A Zn atom (bonded to 4 O; 2.36 Å from the defect) at an O vacancy holding two H (charge +2; as one H on metal and a hydroxyl; the missing O was bonded to 1 Ga and 2 Zn; nearest metals Ga at 2.1 Å, Zn at 2.2 Å, Zn at 2.5 Å, Zn at 3.3 Å and Ga at 3.9 Å) in a-InGaZnO4 at a low density of 5.53 g/cm³ was studied in HSE06 on r2SCAN geometries (remark: such values missed their lab check; a learned potential made the glass), where its QCC C_Q for Zn-67 equals 10.9 MHz.